DFT results

When CdTe:Na (F-43m, N_Na = 4.5×10²⁰ cm⁻³, 3.12% of Cd sites) (periodically arranged neutral impurities, cell dimensions from r2SCAN+rVV10 for the undoped crystal, no spin-orbit interaction) is calculated with TASK on r2SCAN geometries (remark: not checked against measurements), the number of free holes per dopant is 1.